Calculated properties

At the r2SCAN+rVV10//rev-vdW-DF2 level, adsorbed HCOOH on Mo(110) with preadsorbed CO at 10.7 per nm² (A = 1.12 nm²) (remark: the same calculation in rev-vdW-DF2 missed its lab check on clean surfaces) shows an adsorbate binding energy (negative = attractive) of -1.00 eV and an E_ads − E_ads(clean surface), positive if weaker of 0.93 eV.

According to r2SCAN, an O atom (neighbours Ga at 1.89 Å (which has 4 O), In at 2.16 Å (4 O), In at 2.30 Å (5 O), In at 2.39 Å (5 O); 2.77 Å from the defect) at interstitial H (charge -1; as H on metal; nearest metals Zn at 1.6 Å, In at 2.0 Å, In at 3.3 Å, In at 3.3 Å and Zn at 3.4 Å) in amorphous In-Ga-Zn-O (In:Ga:Zn = 5:1:6) (remark: such values missed their lab check; a learned potential made the glass; usually not the lowest form at this charge) has a ¹⁷O C_Q of -3.71 MHz and an asymmetry parameter η of the electric field gradient tensor of 0.78.

At the r2SCAN+rVV10 level, the etch step SF6(g) → 2 F (each on 1 Ta) + SF4 (on 1 Ta), where the SF4 is held only through its F, with no bond from its S to the surface (SF6 breaking its S-F bond) on clean TaC(100) surface (cell area 1.29 nm²) (remark: not checked against measurements; no saddle was found) shows an activation energy referenced to the starting configuration of the path of 0.00 eV.

At the r2SCAN level, an O atom (bonded to 3 Ga and 1 Zn; to 3 Ga without the defect; 3.94 Å from the defect) at an O vacancy (charge +2; the missing O was bonded to 2 Ga and 1 Zn; nearest metals Ga at 2.1 Å, Ga at 2.5 Å, Zn at 2.6 Å, Ga at 2.9 Å and Ga at 3.3 Å) in amorphous GaZnO_x (Ga/Zn = 5/1) (remark: not checked against measurements; a learned potential made the glass; includes a lasting rearrangement of the glass; without the cell's charged background, about 0.2 eV higher per unit of positive charge; with the core hole its sign may differ) shows an O 1s binding energy shift without final-state effects, relative to the O average in the defect-free film of -0.95 eV and a change in the atom's initial-state O 1s binding energy on introducing the defect of -0.32 eV.

At the r2SCAN+rVV10 on rescaled r2SCAN geometries level, nitrogen at an interstitial site in hexagonal vanadium aluminum carbide (V2AlC) (P63/mmc) (energetically preferred site, N with 3 Al and 2 V neighbors, referenced to N2 gas) (remark: not checked against measurements) shows a solution energy without ZPE correction of -0.91 eV and a zero-point-corrected dissolution energy (zero-point term from r²SCAN) of -0.88 eV.

According to HSE06 on r2SCAN geometries, an O atom (bonded to 1 In and 2 Ga at 1.83 to 2.11 Å) (the higher in coupling of 2 such) in amorphous InGaO_x (In/Ga = 1/2) (pristine structure from quench run 7) (remark: such values missed their lab check; a learned potential made the glass) has a ¹⁷O C_Q of 5.72 MHz.

At the binary-encounter-Bethe (BEB) theory on G0W0 levels//ωB97X-D3(BJ) level, gaseous AsH(NHMe)2 (name: bis(methylamino)arsine) (remark: not checked against measurements) shows an energy of the electron-impact ionisation cross-section maximum of 70 eV.

At the binary-encounter-Bethe (BEB) theory on G0W0 levels//ωB97X-D3(BJ) level, gaseous Mg(NMe2)(OH) (name: (dimethylamido)(hydroxo)magnesium) (remark: not checked against measurements) shows a total electron-impact ionization cross section at 50 eV of 13.2 Å², a total electron-impact ionization cross section at 70 eV of 13.8 Å², a total electron-impact ionization cross section at 100 eV of 13.4 Å², a total electron-impact ionization cross section at 200 eV of 10.6 Å², a total electron-impact ionization cross section at 500 eV of 6.20 Å² and a total electron-impact ionization cross section at 1000 eV of 3.75 Å².

At the r2SCAN+rVV10 with PBEsol's Born charges and ε∞ level, Sn-doped SrHfO3 perovskite (2 Sn replacing Hf per 8 f.u.) (one special quasirandom structure, stress-free geometry, space group P21/m, pseudocubic a ≤ b ≤ c, mechanically clamped single domain at 0 K) (remark: this method missed its lab check) shows a smallest principal value of the zero-frequency dielectric tensor of 21.2, a middle eigenvalue of the static dielectric tensor of 24.7 and a largest principal zero-frequency dielectric constant of 25.0.

At the r2SCAN level, an In atom (bonded to 5 O; 2.51 Å from the defect) at an O vacancy (charge +2; the missing O was bonded to 3 In; nearest metals In at 2.3 Å, In at 2.5 Å, In at 3.0 Å, In at 3.6 Å and In at 3.7 Å) in amorphous In-Zn oxide (In:Zn = 5:1) (remark: not checked against measurements; a learned potential made the glass; includes a lasting rearrangement of the glass; without the cell's charged background, about 0.2 eV higher per unit of positive charge; with the core hole its sign may differ) shows an In 1s binding energy shift without final-state effects, relative to the In average in the defect-free film of 0.10 eV and a change in the atom's initial-state In 1s binding energy on introducing the defect of 0.24 eV.

According to r2SCAN+rVV10//rev-vdW-DF2, Si3H8* dissociation into SiH3SiHSiH3* and H* on Si-terminated Mo3Si(110) with 14.8 preadsorbed F atoms per nm² (A = 1.35 nm²) (remark: the same calculation in rev-vdW-DF2 missed its lab check on clean surfaces' barriers; the surface itself rearranges; the layer rearranges into a lower form than its reference; counts from the reactant's rearranged layer; may include a further rebuilding of the surface) has a reverse activation energy relative to the separately adsorbed products of 0.98 eV.

At the rev-vdW-DF2 level, the band of the rock of SiH3 bonded to Si (mixed with the motion of the slab's own bonds; 4 modes per cell) at the reacting site after the step Si2H6(g) → SiH3* + SiH3* (at the two atoms of one dimer (bare Si and bare Si)) on otherwise H-terminated Si0.5Ge0.5(001)-(2×1) (simulation cell of 2.5 nm²) (remark: not checked against measurements; the product may have lower forms) shows an infrared band strength per cell for out-of-plane polarisation of 0.9 km/mol.

According to rev-vdW-DF2, SiH4 on EtCp-covered Ni/Si-terminated NiSi(111) (1.9 EtCp per nm²) (A = 1.54 nm²) (remark: this method missed its lab check on clean surfaces; an adsorbed state may be short-lived) has an adsorbate binding energy (negative = attractive) of -0.30 eV.

At the binary-encounter-Bethe (BEB) theory on G0W0 levels//ωB97X-D3(BJ) level, gaseous AlCl(NH2)2 (name: diamidochloroaluminium) (remark: not checked against measurements) shows an electron collisional ionisation rate coefficient in a Maxwellian plasma with kT_e = 2 eV of 2.8e-16 m³/s, an electron collisional ionisation rate coefficient in a Maxwellian plasma with kT_e = 3 eV of 2.4e-15 m³/s, an electron collisional ionisation rate coefficient in a Maxwellian plasma with kT_e = 5 eV of 1.6e-14 m³/s and an electron collisional ionisation rate coefficient in a Maxwellian plasma with kT_e = 10 eV of 8.4e-14 m³/s.

At the HSE06 level, chromium at the hafnium position in ordered Hf0.5Zr0.5O2 (Pc) (polar orthorhombic phase, Hf and Zr in alternate (001) planes, charge +1, spin 1/2, about C1 symmetry, nucleus: Hf with 7 O at 2.09 to 2.26 Å, 3.55 Å from the atom with the most spin) (remark: hardly checked against measurements for such a metal; may be spin-contaminated; the isotropic part lacks core polarization) shows a principal component of A(¹⁷⁷Hf) with the smallest absolute value of 2.95 MHz, an intermediate-magnitude principal value of the ¹⁷⁷Hf hyperfine tensor of 3.15 MHz and a ¹⁷⁷Hf HFC principal value Aii (greatest in magnitude) of 4.52 MHz.

According to HSE06, iron at the zirconium position in m-zirconium oxide (overall spin moment 5 μB when the defect charge is -1, 4 μB when it is -2) (remark: the host also self-traps holes; such values missed their lab check) has a full width at half maximum of the emission band at 0 K for hole capture at charge -2 of 0.55 eV.

According to LAK with a full core hole on r2SCAN geometries, an O atom (of a hydroxyl; neighbours Ga at 1.93 Å (which has 4 O), Zn at 2.13 Å (4 O), Zn at 2.19 Å (4 O); H at 0.993 Å; 0.99 Å from the defect) at interstitial H (charge +1; as a hydroxyl; nearest metals Zn at 2.4 Å, Ga at 2.5 Å, Zn at 2.6 Å, Ga at 2.6 Å and Zn at 2.8 Å) in amorphous GaZnO_x (Ga/Zn = 1/5) (spectral broadening 1 eV, measured ZnO peak used as the energy calibration standard) (remark: not checked against measurements; a learned potential made the glass) has a maximum cross-section σ_max of the 1st of 2 O K-edge absorption peaks of 1.54 Mb and an absolute height of the 2nd of 2 peaks in the oxygen K-edge absorption spectrum of 0.35 Mb.

At the r2SCAN level, the sulfur–vacancy complex (S_O–V_O) in magnesia (MgO) (lowest-energy structure on the migration pathway) (remark: a rival form or path lies close; not checked against measurements) shows a relaxation volume in charge state 0 of 19.0 Å^3.

According to HSE06 on r2SCAN geometries, an H atom (of a hydroxyl; nearest O at 0.966 and 2.23 Å; its O has Zn at 2.01 Å (which has 4 O), Ga at 2.01 Å (5 O)) at interstitial H (charge +1; as a hydroxyl; nearest metals Ga at 2.4 Å, Ga at 2.4 Å, Zn at 2.4 Å, Ga at 2.8 Å and Zn at 3.1 Å) in amorphous In-Ga-Zn-O (In:Ga:Zn = 1:4:1) (remark: such values missed their lab check, which had only other elements; a learned potential made the glass) has a C_Q(²H) of 0.306 MHz and an asymmetry parameter η of the electric field gradient tensor of 0.04.

At the r2SCAN+rVV10 level, a free-standing (111) film of 6 cation layers cut from polar orthorhombic (Pca21) ZrO2 (polar axis c, with 1 × (OH⁻ added on the positive face and H⁺ added on the negative face), doped with 1 Si for Zr per 46 Å² cell, dopants in the outermost cation layer at the polarization's positive face) (remark: this method missed its lab check) shows an energy of segregation from the middle of the slab (negative if exothermic) of -1.451 eV per Si.

According to RPBE//r2SCAN+rVV10, the reaction Ni* + 2 F* + 2 pyridine(g) → Ni vacancy + NiF2(py)2(g) (py = pyridine) at a top Ni atom (originally bonded to 5 F) on NiF2(110) (cell area 1.20 nm²) (remark: not checked against measurements; a structure isn't fully relaxed; another spin state is close in energy) has an overall reaction energy per removed atom of 0.73 eV.

According to RPBE//r2SCAN+rVV10, the reaction AlMe3 → AlMe2* + Me* (dissociative adsorption) on bare Ti(0001) facet (surface supercell of 1.19 nm²) (remark: r2SCAN+rVV10 missed its lab check on barriers; its electronic state is in doubt; other bonds change too; r2SCAN+rVV10's magnetism here may be an artefact) has a reverse barrier height Eb,rev of 1.41 eV.

According to r2SCAN+rVV10, polar orthorhombic (Pca21) ZrO2 with Al on 6.25% of the cation sites, Si on 3.12% of the cation sites and compensating vacancies on 1.56% of the O sites (stress-free, one quasi-random Zr29Al2SiO63 cell) (remark: the polar phase is strongly distorted) has a mean anion polar displacement (fluorite reference) of 0.182 Å.

According to r2SCAN, the chlorine–hydrogen complex (Cl_S–H_i) in zinc-blende ZnS (charge 0, C2v symmetry, atom: the defect's H, with 2 Zn as neighbours) has a single-atom spring constant k_max along the stiffest direction with all other atoms clamped of 9.88 eV/Å², an on-site IFC (intermediate axis, other atoms fixed) of 2.80 eV/Å², an on-site IFC (softest axis, other atoms fixed) of 1.77 eV/Å² and a H − D isotopic difference in harmonic zero-point vibrational energy (ZPVE) of 57 meV.

According to r2SCAN, a Ga atom (bonded to 4 O; 3.80 Å from the defect) at an O vacancy with one H 2.3 Å away (charge +1; as H on metal; the missing O was bonded to 1 In, 1 Ga and 1 Zn; the metals nearest to the vacant site are In at 2.1 Å, Zn at 2.4 Å, Ga at 3.3 Å, In at 3.5 Å and Zn at 3.7 Å) in amorphous InGaZnO4 of low density (5.24 g/cm³) (remark: such values missed their lab check; a learned potential made the glass; includes a lasting rearrangement of the glass; the sign means little, as η is near 1) has a ⁷¹Ga NMR quadrupolar coupling parameter C_Q of -13.0 MHz and an asymmetry parameter η of the electric field gradient tensor of 0.93.

According to rev-vdW-DF2, the SiH3I adsorbate on the Co/Si-terminated CoSi2(110) facet (remark: this method missed its lab check) has an adsorbate binding energy (negative = attractive) of -1.45 eV and a formation energy taking SiH4(g), HI(g) and H2(g) as reference states of -2.10 eV.

According to optB88-vdW//rev-vdW-DF2, the elementary step MoCl5* → MoCl4* + Cl* on tetragonal MoSi2(112) (Si termination) with CH3 pre-adsorbed at 6.5 per nm² (A = 1.24 nm²) (remark: the same calculation in rev-vdW-DF2 missed its lab check on clean surfaces' barriers; the layer has a lower arrangement that the search missed; the surface itself rearranges; may include a further rebuilding of the surface; it binds differently on the clean surface) has a ΔΔE_TS (covered − clean, each vs. gas phase) of 2.49 eV.

At the PBEsol level, diffusion of the pair of substitutional P and a vacancy on Ti sites along the (113) twin boundary in C54 TiSi2 (axes ordered a < b < c) (remark: not checked against measurements; a path might leave an antisite behind; may depend on the cell's width; the defect's lowest form includes an antisite, and might come apart; a lower path may exist) shows a lowest-direction migration energy relative to bulk of 1.56 eV and a migration barrier in the easiest direction minus the bulk's, plus the segregation energy of -2.78 eV.

According to BEEF-vdW on rev-vdW-DF2 geometries, an ordered monolayer of the phosphonic acid C11H23O3P (R-PO(OH)2 → RPO3H* + ½ H2, R = undec-10-enyl) on bare (111)-oriented platinum surface (molecules packed at 5 per nm², 1 to a cell) (remark: not checked against measurements) has a work function of the unfunctionalized surface of 5.92 eV.

According to r2SCAN, the nitrogen–silicon complex (N_P–Si_Ga) in gallium(III) phosphide (GaP) (charge -1, atom: Ga with 1 N at 1.95 Å and 3 P at 2.35 to 2.42 Å, 2.0 Å from the defect) has a ground-state q_Bader(Ga) of 1.01 e and a change in Ga Bader charge relative to the perfect crystal of 0.21 e.

According to HSE06, the vacancy–hydrogen complex (V_Ge–H_i) in germanium (Ge) (lowest-energy structure taken separately for each charge) (remark: the spin is unsure) has a defect level E(0/-1) − Ev, hydrostatic strain with ΔV/V₀ = -1.5% of 0.177 eV, a defect level E(0/-1) − Ev, hydrostatic strain with ΔV/V₀ = +1.5% of 0.173 eV, an ε(0/-1) − E_VBM at -2% (001) biaxial strain, lowest-energy orientation of 0.233 eV, an ε(0/-1) − E_VBM at +2% (001) biaxial strain, lowest-energy orientation of 0.057 eV, a thermodynamic transition level (0/-1) relative to the valence band maximum, uniaxial stress along [110] giving -1% strain, energetically preferred orientation of 0.194 eV and a thermodynamic transition level (0/-1) relative to the valence band maximum, uniaxial stress along [110] giving +1% strain, energetically preferred orientation of 0.142 eV.

At the LAK with a full core hole on r2SCAN geometries level, an O atom (of a hydroxyl; neighbours Ga at 1.95 Å (which has 4 O), Zn at 2.00 Å (5 O), Zn at 2.22 Å (4 O); H at 1.003 Å; 1.0 Å from the defect) at interstitial H (charge +1; as a hydroxyl; nearest metals Ga at 2.3 Å, Zn at 2.4 Å, Zn at 2.5 Å, Zn at 2.7 Å and Ga at 2.9 Å) in amorphous In-Ga-Zn-O (In:Ga:Zn = 1:3:2) (spectral broadening 1 eV, measured ZnO peak used as the energy calibration standard) (remark: not checked against measurements; a learned potential made the glass; includes a lasting rearrangement of the glass) shows a maximum cross-section σ_max of the 1st of 3 O K-edge absorption peaks of 1.36 Mb, an absolute height of the 2nd of 3 peaks in the oxygen K-edge absorption spectrum of 1.10 Mb and a peak absorption cross section σ_peak at the oxygen K edge (3rd peak out of 3) of 0.55 Mb.